First-principles data

RuCo2GeSi2 (Amm2) | PET-OMat-S (machine-learned potential) (remark: without LO-TO splitting) | maximum zone-center phonon frequency (no LO-TO splitting) 334 cm⁻¹
CoMnO₂F₂ (Cmmm, #65), keeping the CrMnO₂F₂ lattice | rVV10 | net magnetization 1.0 μ_B/atom